Simulation summary

r²SCAN-D4//ωB97X-D3(BJ) predicts that the gas-phase dissociative electron attachment e⁻ + HfPh(OMe)3 → HfPh(OMe)2⁻ + OCH3 (remark: not checked against measurements) has a thermochemical threshold energy at 0 K of 4.82 eV.
r²SCAN with HSE06 band edges predicts that As on W's site in WO3 (space group P21/c) (in the growth that favours it most, with chemical potentials relative to the elements of -1.51 eV for As and -5.96 eV for W) (remark: not checked against measurements) has a formation energy with Fermi level at valence band top (charge +2) of 0.36 eV, a formation energy with Fermi level at valence band top (charge 0) of 2.76 eV, a formation energy with Fermi level at valence band top (charge -1) of 3.80 eV, a formation energy with Fermi level at valence band top (charge -3) of 10.15 eV and a formation energy with Fermi level in mid gap of 2.25 eV.
PBEsol gives Pca21-phase ZrO2 doped with 6.25% Gd and 3.12% Ti (cation-site basis) and containing 1.56% compensating O vacancies (O-site basis) (unstressed, disorder represented by a single Zr29Gd2TiO63 quasirandom cell) a mean static permittivity (at fixed strain) of 28.8, a static permittivity along the long axis a (at fixed strain) of 23.2, a static permittivity along b (at fixed strain) of 29.6 and a static permittivity along the polar axis c (at fixed strain) of 33.6.
PBEsol predicts that the bcc Mo(110) / 11 atomic planes of Ta-terminated rock-salt TaN(111) / bcc Mo(110) junction (listed from the bottom up, matched at 6:5:6 surface cells, strained by up to 0.9%, each crystal's close-packed rows turned from the last one's by 19° then 19°) (remark: the same calculation in r2SCAN missed its lab check; an idealized interface) has a work of adhesion (between the TaN and the upper Mo) of 5.42 J/m².
PBEsol gives cobalt replacing tungsten at the pure screw (1/2)⟨111⟩ dislocation in W (space group No. 229) (b = 1/2⟨111⟩, ξ ∥ ⟨111⟩, defect repeated periodically every 8.2 Å along the line) a distance from Co to its nearest atom (in the bulk) of 2.72 Å, a Löwdin charge of Co (in the bulk) of 0.51 e and a Hirshfeld moment of Co (in the bulk) of 1.48 μB.
PBE0-D3(BJ)//ωB97X-D3(BJ) predicts that the gas-phase dissociation ZnMePh → ZnPh + CH3 (remark: not checked against measurements) has a bond dissociation energy at 0 K of 3.04 eV.
r2SCAN predicts that wurtzite AlN with Mg on 16.7% of the cation sites and Ti on 16.7% of the cation sites ((0001) film at -2% biaxial strain, one quasi-random Al32Mg8Ti8N48 cell, single domain) (remark: not checked against measurements) has a piezoelectric constant e33 of 1.28 C/m², a piezoelectric constant e31 of -0.66 C/m², a piezoelectric constant e15 of -0.35 C/m² and a piezoelectric constant e31,f of a clamped film of -1.14 C/m².
r²SCAN+rVV10//rev-vdW-DF2 predicts that ring-closed C(CH(CH3)2)CH2CH2CH(CH3)CH2CH2 adsorbed on ruthenium (10-15) (remark: the same calculation in rev-vdW-DF2 missed its lab check) has a formation energy (against CH4(g) and H2(g)) of 5.94 eV.